Calculated properties

According to PBEsol on HSE06 geometries, V$_\text{Si}$–Zn$_\text{Si}$ in c-Si (charge -1, spin 1/2, about Cs symmetry, nucleus: Si with 3 Si at 2.36 to 2.41 Å and 1 Zn at 2.76 Å, 3.62 Å from the atom with the most spin, mean of 2 alike) (remark: rough, as it's sensitive to the k-mesh; the isotropic part lacks core polarization) has a ²⁹Si a$_{iso}$ of -57.4 MHz and an anisotropic ²⁹Si hyperfine constant b (A∥ = a + 2b) of -3.96 MHz.